First-principles data

HSE06+BSE gives ordered Si₀.₂₅Ge₀.₇₅O₂ [P4̄] (-2.4% biaxial strain parallel to (001)) an exciton binding energy (lowest direct state) of 1.359 eV, a lowest dipole-allowed exciton energy of 4.824 eV and a refractive index at 589 nm including excitonic effects of 1.678.

HSE06+BSE predicts that CH₃Cl [Cmc2₁] has an exciton binding energy (lowest direct state) of 2.819 eV, a lowest dipole-allowed exciton energy of 5.944 eV and a refractive index at 589 nm including excitonic effects of 1.686.

HSE06+BSE gives LaGaF6 [Fm-3m] (remark: doubtful) an exciton binding energy (lowest direct state) of 2.716 eV, a lowest dipole-allowed exciton energy of 6.379 eV and a refractive index at 589 nm including excitonic effects of 1.473.

In the lab, unstrained SiO2 (quartz, P3121) shows a refractive index of 1.553 (at 589.3 nm, 293 K). In the lab, unstrained SiO2 (α-quartz, P3121) shows an exciton binding energy of 0.6 eV (single crystal, approximate, absorption edge minus first exciton peak). G0W0+BSE gives beta-cristobalite silicon dioxide [I4̄2d] (applied [110]–[001] shear of +1.5%) an exciton binding energy (lowest direct state) of 1.384 eV and a refractive index at 589 nm including excitonic effects of 1.501.

HSE06+BSE predicts that barium metaniobate [C2/m] has an exciton binding energy (lowest direct state) of 0.990 eV and a refractive index at 589 nm including excitonic effects of 2.106.

HSE06+BSE gives PNO [I212121] (+1.6% uniaxial strain along [100]) an exciton binding energy (lowest direct state) of 0.982 eV, a lowest dipole-allowed exciton energy of 6.229 eV and a refractive index at 589 nm including excitonic effects of 1.850.

Experimentally, CuCN (phase not stated) has a refractive index of 2.07 (at 589 nm, greatest principal value). HSE06+BSE gives cuprous cyanide [P6mm] an exciton binding energy (lowest direct state) of 0.577 eV, a lowest dipole-allowed exciton energy of 2.772 eV and a refractive index at 589 nm including excitonic effects of 2.471.

When unstrained MgSiO3 (clinoenstatite) is measured, the refractive index is 1.654 (at 589 nm, single value for biaxial crystal). HSE06+BSE gives magnesium metasilicate [C2/m] (+2.4% biaxial strain parallel to (001)) an exciton binding energy (lowest direct state) of 0.808 eV, a lowest dipole-allowed exciton energy of 5.644 eV and a refractive index at 589 nm including excitonic effects of 1.750.

HSE06+BSE gives scheelite zirconium germanate an exciton binding energy (lowest direct state) of 0.495 eV, a lowest dipole-allowed exciton energy of 5.452 eV and a refractive index at 589 nm including excitonic effects of 2.189.

HSE06+BSE predicts that SnTiO3 [P21/m] has an exciton binding energy (lowest direct state) of 0.440 eV, a lowest dipole-allowed exciton energy of 2.780 eV and a refractive index at 589 nm including excitonic effects of 2.555.

HSE06+BSE gives O₆SbScSr₂ [Fm3̄m] an exciton binding energy (lowest direct state) of 0.538 eV and a refractive index at 589 nm including excitonic effects of 2.058.

As measured, BN (cubic, F-43m) at ambient pressure has a refractive index of 2.12. As measured, BN (hexagonal, P63/mmc) at ambient pressure has an exciton binding energy of 130 meV. HSE06+BSE predicts that r-BN [R3m] (at 4.5 GPa) has an exciton binding energy (lowest direct state) of 0.726 eV, a lowest dipole-allowed exciton energy of 5.337 eV and a refractive index at 589 nm including excitonic effects of 2.249.

As measured, unstrained LiNbO3 (R3c) has a refractive index of 2.2 (at 1060 nm, 298 K). G0W0+BSE predicts that ferroelectric LiNbO3 [R3c] (-1% biaxial strain in the (11-20) plane) has an exciton binding energy (lowest direct state) of 0.657 eV, a lowest dipole-allowed exciton energy of 5.203 eV and a refractive index at 589 nm including excitonic effects of 2.283.

HSE06+BSE gives SrHfNb2O8 [C2/m] an exciton binding energy (lowest direct state) of 1.204 eV, a lowest dipole-allowed exciton energy of 4.642 eV and a refractive index at 589 nm including excitonic effects of 1.951.

HSE06+BSE gives GaGe₃H₁₂N [R3m] an exciton binding energy (lowest direct state) of 1.122 eV, a lowest dipole-allowed exciton energy of 4.392 eV and a refractive index at 589 nm including excitonic effects of 1.900.

G0W0+BSE predicts that scandium niobate [C2/m] has an exciton binding energy (lowest direct state) of 0.778 eV, a lowest dipole-allowed exciton energy of 4.820 eV and a refractive index at 589 nm including excitonic effects of 2.141.

HSE06+BSE predicts that BaHfAs2O8 [P-3] has an exciton binding energy (lowest direct state) of 1.117 eV, a lowest dipole-allowed exciton energy of 5.053 eV and a refractive index at 589 nm including excitonic effects of 1.859.

HSE06+BSE predicts that Ga₃O₇V [R3m] (+2% biaxial strain parallel to (112̄0)) has an exciton binding energy (lowest direct state) of 1.618 eV, a lowest dipole-allowed exciton energy of 3.752 eV and a refractive index at 589 nm including excitonic effects of 2.062.

Experiment gives SeO2 (P42/mbc) a refractive index of 1.76 (at 589 nm). HSE06+BSE predicts that selenium(IV) oxide [P2₁2₁2₁] has an exciton binding energy (lowest direct state) of 1.078 eV, a lowest dipole-allowed exciton energy of 3.773 eV and a refractive index at 589 nm including excitonic effects of 2.192.

HSE06+BSE predicts that SrB2SiO6 [R-3] (on the lattice of CaB2SiO6) has an exciton binding energy (lowest direct state) of 1.419 eV, a lowest dipole-allowed exciton energy of 6.953 eV and a refractive index at 589 nm including excitonic effects of 1.789.

HSE06+BSE gives BrCuO₂Sr₂ [R3̄m] an exciton binding energy (lowest direct state) of 1.528 eV and a lowest dipole-allowed exciton energy of 2.826 eV.

When BiF3 (phase not stated) is measured, the refractive index is 1.74 (at 589 nm). HSE06+BSE predicts that bismuth fluoride [Cmcm] has an exciton binding energy (lowest direct state) of 0.766 eV and a refractive index at 589 nm including excitonic effects of 2.047.

HSE06+BSE predicts that IN₃Rb₂ [P4/mbm] has an exciton binding energy (lowest direct state) of 2.514 eV, a lowest dipole-allowed exciton energy of 4.280 eV and a refractive index at 589 nm including excitonic effects of 1.840.

HSE06+BSE predicts that lutetium pyrogermanate [Fd3̄m] (fixed Lu₂Si₂O₇ cell) (remark: doubtful) has an exciton binding energy (lowest direct state) of 0.563 eV and a refractive index at 589 nm including excitonic effects of 2.025.